At the GGA-PBEsol level, ordered KTa₀.₅Nb₀.₅O₃ (P4/mmm) (+1.8% shear strain between [001] and [100]) shows a strain-induced change in total energy of 1.263 meV per atom and a shear stress τ of 1.751 GPa.
According to GGA-PBEsol, monoclinic InGaO₃ (C2/m) (-3% biaxial strain in the (001) plane) has a strain-induced change in total energy of 19.57 meV per atom and a mean in-plane stress σ_∥ (positive = tensile) of -8.019 GPa.
At the LDA level, Cd₆SeSTe₄ (P3) (-1.2% uniaxial strain along [1-100]) shows a strain-induced change in total energy of 0.678 meV per atom and a uniaxial normal stress (compression negative) of -0.534 GPa.
At the MACE-MPA-0 (machine-learned potential) level, Ta₃W₂Ru₅ (P2/m) (-2% biaxial strain in the (001) plane) shows a strain-induced change in total energy of 18.45 meV per atom and a mean in-plane stress σ_∥ (positive = tensile) of -9.537 GPa.
According to PET-OMAD-S (machine-learned potential), WGeSi (Pm) (-1% biaxial strain in the (001) plane) has a strain-induced change in total energy of 4.368 meV per atom and a mean in-plane stress σ_∥ (positive = tensile) of -4.992 GPa.
According to PET-MAD-S 1.6 (machine-learned potential), Hf₅ZrN₆ (P2/m) (+3.38% shear strain between [010] and [001]) has a strain-induced change in total energy of 7.476 meV per atom and a shear stress τ of 6.037 GPa.
At the PBE0 level, SnSi3 (P3m1) (+0.8% uniaxial strain along [11-20]) (remark: doubtful: it includes the strain energy of another functional's geometry) shows a strain-induced change in total energy of -0.657 meV per atom.
According to r²SCAN, LaAlTa₂S₈ (Cm) (-1% biaxial strain in the (001) plane) (remark: doubtful: it includes the strain energy of another functional's geometry) has a strain-induced change in total energy of 0.056 meV per atom.